DFT results

Compound; System; Method; Average biaxial film stress σf (compressive negative) [GPa]
tetragonal (P42/nmc) Hf0.5Zr0.5O2 with Sr on 3.12% of the cation sites and compensating vacancies on 1.56% of the O sites; clamped to the polar phase's (111) plane at 0% biaxial strain, in its own lowest orientation, one quasi-random Zr16Hf15SrO63 cell; r2SCAN+rVV10; -0.2